| compound | symmetry | system | theory | remark | result |
|---|---|---|---|---|---|
| monoclinic hafnia | - | interstitial Ti, total spin moment of 0 μB in the 0 charge state and 1 μB in the -1 charge state | HSE06 | the spin is unsure; a lower electronic state was found; the host also self-traps holes; such values missed their lab check | FWHM at 0 K of the luminescence from hole capture by a centre of charge -1 0.41 eV |
| wurtzite GaN | P63mc | interstitial Pt, net spin 0 μB at charge +2 and 1 μB at charge +1 | r2SCAN | such values missed their lab check | full width at half maximum of the emission band at 0 K for electron capture at charge +2 0.28 eV |
| 4H-silicon carbide | - | pair made of a C-site vacancy and Cl incorporated on the C sublattice, C_k–C_k site pair, M(q = +3) = 0 μ_B, M(q = +2) = 1 μ_B, with the q = +3 state metastable | DD-r2SCAN | such values missed their lab check | full width at half maximum of the emission band at 0 K for electron capture at charge +3 0.40 eV |
| β-silicon nitride | - | Rh incorporated on the Si sublattice, M_tot = 3 μ_B at q = -2, M_tot = 2 μ_B at q = -3, metastable state at q = -3 | HISS | one charge is never the lowest (negative U); such values missed their lab check | FWHM at 0 K of the luminescence from hole capture by a centre of charge -3 0.49 eV |